crystal & symmetry & system & theory & remark & result & experiment \\
\hline
Th2SbO2I & P4mm & - & r2SCAN meta-GGA & doubtful: it relaxed to a cell whose proportions differ from the given one's by over 8%; without LO-TO splitting & maximum zone-center phonon frequency (no LO-TO splitting) 434 1/cm & - \\
indium gallium zinc oxide & R3m, #160 & -1.5% uniaxial strain along [0001] & PET-OMat-S (machine-learned potential) & - & ΔE vs. the undeformed cell 1.381 meV per atom; longitudinal stress in uniaxial tension (+) or compression (−) -2.410 GPa & - \\
HgZnBiI (mercury zinc bismuth iodide) & P3m1, #156 & - & PET-MAD-S 1.6+D3(BJ) (machine-learned potential) & without LO-TO splitting & maximum zone-center phonon frequency (no LO-TO splitting) 195 1/cm & - \\
chalcopyrite cadmium germanium diphosphide & I-42d, #122 & - & HSE06@PBE & - & calculated lowest direct band-gap energy E_dir 1.323 eV & band gap 1.8 eV \\